{"formula": "FeAsP", "sg": "P2/m", "xc": "PET-OMat-S (machine-learned potential)", "average volume per atom [Å³/atom]": 14.0}
{"formula": "Sc2Au2Zn3", "case": "(100) film, about 9 Å thick (on the ordered crystal's own axes)", "xc": "vdW-DF-C09", "electronic density of states near the Fermi level (within about 0.2 eV) [states/eV per atom]": 0.765}